Computed values

Sc₄ZrN₄ in No. 87 | r2SCAN meta-GGA | fraction of the positive contribution to thermal expansion canceled by modes with negative Grüneisen parameters at 300 K (r2SCAN): 0.00 % | mean linear thermal expansion coefficient at 300 K within the full quasi-harmonic approximation (r2SCAN): 7.4 ppm/°C | mean linear CTE mismatch with 21 × 10⁻⁶/K at 300 K (r2SCAN): 13.8 ppm/°C
K₆Co₂O₇ in No. 14 | r2SCAN+U | cell volume per atom: 18.1 Å3/atom
Ni₂GaSbO₆ in No. 146 | r2SCAN+U | D_calc: 6.52 g/cm³ | decomposition energy (negative if stable): 34 meV/atom
RbGe₃As₃ in No. 62 | r2SCAN+rVV10 | D_calc: 4.80 g/cm³ | decomposition energy (negative if stable): -10 meV/atom | cohesive energy (E_coh): 3.43 eV atom⁻¹
alpha-AgGaO₂ in No. 166, bands: hse06, direction: fastest, kelvin: 300, field: 300, length: 50, mass: 0.29 | ensemble Monte Carlo (on r2SCAN's valleys corrected by HSE06, with an input set by hand) (remark: with an input chosen by hand) | electron drift velocity v_d at E = 300 kV/cm: 2.18 10⁷ cm/s | average energy per electron in an electric field of 300 kV/cm: 0.683 eV | average electron velocity over the first 50 nm at 300 kV/cm: 2.25 10⁷ cm/s | MC-simulated electron mobility μ_n along the applied field: 300 cm² V⁻¹ s⁻¹
MgB9N in R-3m, (0001) surface | r2SCAN meta-GGA | surface energy per unit area: 2.89 J/m²
TlSc₄S₃ in No. 194, (10-12) face | r2SCAN meta-GGA | vacuum work function: 3.43 eV
Mg3ZnS4 in P-43m | DD-r2SCANH with spin-orbit coupling | computed energy band gap: 5.06 eV
monoclinic SrCrO₄ | r2SCAN meta-GGA | D_calc: 3.93 g/cm³ | decomposition energy (negative if stable): -166 meV/atom | cohesive energy (E_coh): 5.31 eV atom⁻¹; vs experiment: density 3.895 g/cm³ (monoclinic, 288 K)
ThPtAl₆ in No. 123 | r2SCAN meta-GGA | D_calc: 6.43 g/cm³ | decomposition energy (negative if stable): 17 meV/atom | cohesive energy (E_coh): 4.74 eV atom⁻¹ | density of states at the Fermi energy: 0.25 per eV per atom
SrCu₂O₂ in No. 141 | PBE0 (remark: without LO-TO splitting) | highest optical phonon frequency at Γ: 606 cm^-1
TaMoSe₂S₂ in No. 187 | optB86b-vdW | net spin moment: 0.00 μ_B/atom
BaAgBiSe3 in Cmcm | r2SCAN+rVV10 | net spin moment: 0.00 μ_B/atom
GeTe in Pnma | r2SCAN+D4 | net spin moment: 0.00 μ_B/atom
Pd20Te7 in R-3 | r2SCAN, quasi-harmonic to first order | average linear CTE at 300 K (r2SCAN): 13.2 ppm/°C | average linear thermal expansion coefficient from 300 to 1000 K calculated with r2SCAN: 13.5 ppm/°C | average Grüneisen parameter at 300 K (r2SCAN): 2.06 | isochoric temperature derivative of pressure at 300 K from r2SCAN: 4.88 MPa/K
Sr2NdMn2O7 in I4/mmm | PBEsol+DMFT at 600 K, paramagnetic, with an assumed rate for phonons | electrical resistivity at 600 K from dynamical mean-field theory: 822 μΩ cm | DFT+DMFT thermopower S(600 K): -14.2 uV/K
GdFe₄B in No. 191, (21-31) face | r2SCAN meta-GGA | surface energy per unit area: 2.29 J/m²
CaAl₂O₄ in No. 11 | r2SCAN meta-GGA | lattice contribution to the thermal conductivity along a at 300 K (Boltzmann transport, r2SCAN functional): 21.60 W/m·K | lattice thermal conductivity along the b axis at 300 K (BTE, r2SCAN): 16.25 W/m·K | lattice contribution to the c-axis thermal conductivity at 300 K from Boltzmann transport theory at the r2SCAN level: 12.47 W/m·K | mean free path above which phonons carry half of the heat at 300 K (Boltzmann transport, r²SCAN): 40.7 nm | isotopically pure average lattice thermal conductivity at 300 K (r2SCAN, BTE): 16.81 W/m·K | four-phonon scattering fraction for heat-carrying modes at 300 K from the Boltzmann transport equation with r2SCAN: 3.5 %
Cd₆PdO₈ in No. 225 | r2SCAN meta-GGA | D_calc: 7.47 g/cm³ | decomposition energy (negative if stable): -2 meV/atom | cohesive energy (E_coh): 3.35 eV atom⁻¹
SrCaW₂O₈ in No. 82 | r2SCAN meta-GGA | K_0: 78 GPa
La₂ZnO₄ in No. 62 | r2SCANh | cell volume per atom: 17.2 Å3/atom
AuPb3 in I-42m | Ziman's formula (on r2SCAN's electron-phonon coupling, with PBEsol's spin-orbit correction) | (1/ρ)(dρ/dT) of the phonon-limited resistivity at 300 K in r2SCAN with any SOC correction: 0.336 % per K
Ca2Cd5 in Ibam, (112) surface | r2SCAN meta-GGA | surface energy per unit area: 0.66 J/m²
ScCrSbO₆ in No. 9 | Boltzmann equation in r2SCAN+U (remark: without scattering by spins) | κ_lat anisotropy (most conductive over least conductive direction) at T = 300 K calculated with r2SCAN+U: 1.33 | smallest principal value of the r2SCAN+U lattice thermal conductivity tensor at 300 K: 5.50 W/m·K | directionally averaged κ_L at 300 K (BTE, r2SCAN+U): 6.54 W/m·K
rock salt SrO in No. 225 | the Bethe-Salpeter equation (on r2SCAN's bands, from G0W0's gap) | computed first bright exciton energy (based on the G0W0 gap): 5.23 eV
WC-type RuB | phonons alone in r2SCAN, at 300 K | conduction-electron mean free path at 300 K calculated with r2SCAN plus any correction for spin-orbit interaction: 16.7 nm | r2SCAN electron-phonon resistivity at 300 K, SOC-corrected where applicable: 6.58 μΩ cm
Ho₄NiGa₁₂ in No. 229 | r2SCAN meta-GGA | width of the hyperbolic energy window: 0.00 eV | chroma: 1 | lightness L*: 85 | a* (CIE 1976 L*a*b*): -1 | b*: 0.0 | smallest eigenvalue of the plasma frequency tensor: 3.50 eV
Fe7Ni5 in P4/mmm | r2SCAN meta-GGA | net spin moment: 1.93 μ_B/atom
LaPdSb in No. 194 | r2SCAN+rVV10 | net spin moment: 0.00 μ_B/atom
Pd₄Al in No. 87 | r2SCAN meta-GGA | current spin polarization P (majority minus minority): 0.00 % | minimum plasma frequency over all directions: 4.26 eV | plasma frequency maximized over polarization directions: 4.79 eV | resistivity × mean free path (ρλ): 13.8 10⁻¹⁶ Ω m² | minimum ρλ over the transport axes: 12.9 10⁻¹⁶ Ω m² | ρλ along the worst axis: 15.8 10⁻¹⁶ Ω m²
MnCoB in Fmmm | r2SCAN meta-GGA | E_f: -0.22 eV atom⁻¹
LaTcSi in No. 129 | r2SCAN meta-GGA | cell volume per atom: 21.9 Å3/atom